First-principles data

crystal, system, theory, remark, NQCC C_Q for ¹⁷O [MHz]
a-InGaZnO4 at a low density of 4.75 g/cm³, "O atom (bonded to 2 Ga and 1 Zn at 1.83 to 2.07 Å), sample 6, generated by quenching, no defect introduced", r2SCAN with semicore states, such values missed their lab check; a learned potential made the glass, -5.01